When the reaction CH2CHCHCCH2* → CH2CCHCCH2* + H* on Mo(111) is calculated with RPBE//rev-vdW-DF2 (remark: not checked against measurements), the reaction energy (each species adsorbed separately) is -0.25 eV.

When CHCHCHCHCCHC(ads) → CCHCHCHCCHC(ads) + H(ads) on the Ru(10$\bar{1}$1) surface is calculated with RPBE//rev-vdW-DF2 (remark: not checked against measurements), the reaction energy (each species adsorbed separately) is -0.68 eV.

We ran RPBE//rev-vdW-DF2 on the reaction SiHN(C(CH3)(NCH3))(CH3)* → SiN(C(CH3)(NCH3))(CH3)* + H* on Ni/Si-terminated NiSi(111) (remark: not checked against measurements; the surface itself rearranges) and found that its reaction energy (each species adsorbed separately) is -1.15 eV.

We ran r2SCAN+rVV10//rev-vdW-DF2 on the reaction Ti(CH2)* → Ti* + CH2* on Al-terminated γ-TiAl(110) (remark: this method puts whole depositions too far uphill; the energy of spin polarization is rev-vdW-DF2's; the slab's lower magnetic state isn't used) and found that its reaction energy (each species adsorbed separately) is 0.37 eV.

When the reaction cyclo[CH(SiI)CHCHCHCH]* → cyclo[CH(Si)CHCHCHCH]* + I* on Si-terminated NiSi$_2$(111) is calculated with RPBE//rev-vdW-DF2 (remark: not checked against measurements), the reaction energy (each species adsorbed separately) is -0.07 eV.

We ran r2SCAN+rVV10//rev-vdW-DF2 on SiH$_2$Cl* → SiH$_2$* + Cl* on Ru/Si-terminated RuSi(110) with the CsCl structure (remark: not checked against measurements) and found that its reaction energy (each species adsorbed separately) is 0.76 eV.

We ran rev-vdW-DF2 on the elementary step SiH$_3$N(CH$_3$)$_2$* + * → SiH$_2$N(CH$_3$)$_2$* + H* on C54-TiSi$_2$(111) with Si termination (remark: not checked against measurements) and found that its reaction energy (each species adsorbed separately) is -0.50 eV.

When the reaction O-H* + Hf(NMe2)4 → O-Hf(NMe2)3* + HNMe2 (Hf(NMe2)4 = tetrakis(dimethylamido)hafnium) at a full inhibitor layer of hexamethyldisilazane (bound by SiMe3(NHSiMe3) + H* → SiC3H9* + SiC3H11N; 2.5 per nm²), less one molecule per cell, on OH-terminated amorphous HfO$_2$ (6.7 OH nm⁻²) (supercell area of 1.19 nm²) is calculated with ωB97M-V//r2SCAN+rVV10 (remark: not checked against measurements; one patch of a glass that a learned potential made), the reaction energy (from the separated reactants to the adsorbed products) is -1.91 eV.

We ran r2SCAN+rVV10//rev-vdW-DF2 on the reaction Al(CH3)2(Cp)* → Al(CH3)2* + (Cp)* on Al-terminated Al3Ta(110) (remark: this method puts whole depositions too far uphill) and found that its reaction energy (each species adsorbed separately) is 0.20 eV.

When the reaction Mo((CH3)3CN)2(N(CH3)2)(NH)* → Mo((CH3)3CN)2(N(CH3)2)* + NH* on Mo/N-terminated β-Mo2N(001) is calculated with optB88-vdW//rev-vdW-DF2 (remark: this method puts whole depositions too far uphill; the program warned about an electronic state), the reaction energy (each species adsorbed separately) is 0.05 eV.

We ran r2SCAN+rVV10//rev-vdW-DF2 on hydrogen transfer from adsorbed (CH$_3$)$_3$CNH$_2$ to the N-terminated ε-TaN(10$\bar{1}$1) surface to form adsorbed (CH$_3$)$_3$CNH (remark: not checked against measurements) and found that its reaction energy (each species adsorbed separately) is -1.16 eV.

We ran rev-vdW-DF2//r2SCAN+rVV10 on the reaction O-SiH(NMe2)2* + O → O-Si(NMe2)2* + OH (hydrogen abstraction by a radical; following O-H* + SiH(NMe2)3 → O-SiH(NMe2)2* + HNMe2; the grafted Si is bonded to one O of the surface) on alpha-cristobalite SiO$_2$ (101) surface, single silanol coverage 4.9 /nm² (surface supercell of 1.63 nm²) (remark: not checked against measurements) and found that its reaction energy (from the separated reactants to the separated products, at the best site found) is -0.67 eV.